With MACE-MPA-0 (machine-learned potential), we obtain for InGa2N2As in Imm2 (-0.75% biaxial strain in the (001) plane) (remark: doubtful: it relaxed to a cell whose proportions differ from the given one's by over 8%) a lowest optical phonon at the zone centre (negative if imaginary) of 61.02 cm⁻¹. Calculations on Cd₂MnS₃ in P6₃mc (+3% biaxial (112̄0) strain at constant perpendicular cell length) with HSE06 hybrid DFT (remark: not the ground state) yield a lowest optical phonon at the zone centre (negative if imaginary) of 29.08 cm⁻¹. Calculations on Nb3B4 in Immm (+4.5% shear strain between [010] and [001]) with PET-OMat-S (machine-learned potential) yield a lowest optical phonon at the zone centre (negative if imaginary) of 189.4 cm⁻¹. Calculations on Ca₂ZrMnO₆ in Fm3̄m (constrained to the Sr₂ZrMnO₆ lattice) with PET-OMat-S (machine-learned potential) yield a lowest optical phonon at the zone centre (negative if imaginary) of -189.2 cm⁻¹. With DFT (PBEsol), we obtain for TlCu3O2 in P2 a lowest optical phonon at the zone centre (negative if imaginary) of 22.58 cm⁻¹. With HSE06 hybrid DFT, we obtain for VNi₂Si₂ in I4/mmm (constrained to the TaNi₂Si₂ lattice) a lowest optical phonon at the zone centre (negative if imaginary) of 150.7 cm⁻¹. Calculations on Cd₂HgSe₃ in Cmc2₁ with DFT (PBEsol) yield a lowest optical phonon at the zone centre (negative if imaginary) of 25.51 cm⁻¹, a mean lattice thermal conductivity at 300 K of 1.578 W/(m K) and a mean lattice thermal conductivity at 300 K with a single isotope of each element of 1.587 W/(m K). With HSE06 hybrid DFT, we obtain for LaCuAl₂Ga in I4mm (ε_biax = -1.5% in the (001) plane) a lowest optical phonon at the zone centre (negative if imaginary) of 108.0 cm⁻¹.